First-principles data

formula & space group & case & functional & remark & result \\
\hline
C$_{2}$H$_{6}$ on fluorinated wurtzite ZnO(10$\bar{1}$0) with 11.9 F/nm² & - & molecularly adsorbed at 0.75 per nm² & r2SCAN+rVV10 & the surface is metastable, as it has a lower form & d$_{min}$(H_ads···Zn_surf), nonbonded 2.77 Å; largest-magnitude change in C-H bond length on adsorption (signed) 0.002 Å; maximum change in C–C bond length upon adsorption -0.001 Å \\
HfSi$_{2}$ & Cmcm, #63 & Hf$_{\mathrm{i}}$ defect & r²SCAN & not checked against measurements; its lowest form is Hf on Si's site plus Si interstitial & E$_{f}$,eff (300 °C, stoichiometric composition) 6.36 eV; pairing energy (Hf on Si's site and Si interstitial, > 0 is attractive) 0.60 eV \\
reaction Ni(iPr-dad)* → Ni* + iPr-dad* on Al/Ni-terminated NiAl(110) & - & iPr-dad: 1,4-diisopropyl-1,4-diazabutadiene & RPBE//rev-vdW-DF2 & this method puts whole depositions too far uphill & energy of reaction with all species adsorbed separately 0.96 eV \\
the second intermediate in the aqueous oxidation of the Ge-Si bond of GeHF2-SiH3 (a cluster model of SiGe) by H2O2 & - & 3 further explicit waters, etchant at 1 mol/L, multistep oxidation; at this point: with the bond broken and nothing in its place & ωB97M-V/SMD//B3LYP-D4 & - & IAO-derived charge of the germanium center 0.62 e; IAO charge on the leaving Si 1.03 e \\
neon–silicon neutral-atom pair in isolation & - & lowest state found, E(AB) − E(A) − E(B) & scalar-relativistic PBE0 & not checked against measurements & interaction energy at a separation of 1.4 Å 5.039 eV; interaction energy at a separation of 1.5 Å 3.432 eV; interaction energy at a separation of 1.6 Å 2.377 eV; interaction energy at a separation of 1.8 Å 1.168 eV; interaction energy at a separation of 2 Å 0.571 eV; interaction energy at a separation of 2.2 Å 0.269 eV \\
gas-phase dissociative ionization e⁻ + RhMe(CO) → RhMe⁺ + CO + 2 e⁻ & - & - & PBE0-D3(BJ)//ωB97X-D3(BJ) & not checked against measurements & thermodynamic threshold energy at 0 K 10.03 eV \\
native oxide of tungsten, modeled as amorphous WO$_{3}$ with 4.1 OH per nm² & - & reaction [C4H9S]* + MoO2Cl2 → Cl* + [C4H9S]MoO2Cl at a full inhibitor layer of butanethiol (bound by BuSH + OH* → C4H9S* + H2O; 4.1 per nm²), less one molecule per cell,, at a gas pressure of 10 Pa, in a 1.46 nm² simulation cell & transition-state theory on r2SCAN+rVV10 & not checked against measurements; from a constrained structure, not a true saddle; in the adsorbed product the ligand only bridges to the surface; one patch of a glass that a learned potential made; other bonds change too; the separated products may be too high; with estimated vibrations & log10(r$_{net}$ / s⁻¹) per site at 250 °C, competing reactions neglected -2.9; log10(r$_{net}$ / s⁻¹) per site at 400 °C, competing reactions neglected -2.4; log10(r$_{net}$ / s⁻¹) per site at 550 °C, competing reactions neglected -2.1 \\
β-Ga$_{2}$O$_{3}$ & C2/m, #12 & Li$_{\mathrm{Ga}}$-Li$_{\mathrm{Ga}}$ associate, energetically preferred configuration in each charge state & r²SCAN & the pair may not be bound; the supercell may bias an open shell's anisotropy; not checked against measurements & change in formation energy per unit tensile biaxial strain in the (001) plane for charge state -3 with the Fermi level at the valence band maximum -97 meV/%; formation energy strain slope, uniaxial tension ∥ [100], q = -3, E$_{F}$ − E$_{VBM}$ = 0 -32 meV/% \\